Q: What does r²SCAN shifted to the HSE06 gap give for O3 Tl1 Y1 [R-3, no. 148]?
A: The onset of direct absorption at 1 per μm is 3.21 eV, the calculated onset above band gap is 0.28 eV, the onset of direct absorption at 10 per μm is 3.79 eV, the direct absorption at 589 nm is 0.00 per μm and the efficiency of an ideal solar cell 0.5 μm thick by direct absorption is 2.4 %.

Task: estimate the r²SCAN+U shifted to the HSE06 gap result for Al1 Fe1 Na2 O4 [P2/m, no. 10].
Answer: onset of direct absorption at 1 per μm 3.78 eV, calculated onset above band gap 0.70 eV, onset of direct absorption at 10 per μm 4.09 eV, direct absorption at 589 nm 0.00 per μm and efficiency of an ideal solar cell 0.5 μm thick by direct absorption 0.6 %

Task: estimate the r²SCAN+rVV10 shifted to the HSE06 gap result for C16H14N2OS2 [C2, no. 5].
Answer: onset of direct absorption at 1 per μm 2.75 eV, calculated onset above band gap 0.03 eV, onset of direct absorption at 10 per μm 2.77 eV, direct absorption at 589 nm 0.00 per μm and efficiency of an ideal solar cell 0.5 μm thick by direct absorption 6.7 %

Q: What does r²SCAN+rVV10 shifted to the HSE06 gap give for As4 Fr1 I1 O6 [P6/mmm, no. 191]?
A: The onset of direct absorption at 1 per μm is 4.27 eV, the calculated onset above band gap is 0.70 eV, the onset of direct absorption at 10 per μm is 4.37 eV, the direct absorption at 589 nm is 0.00 per μm and the efficiency of an ideal solar cell 0.5 μm thick by direct absorption is 0.0 %.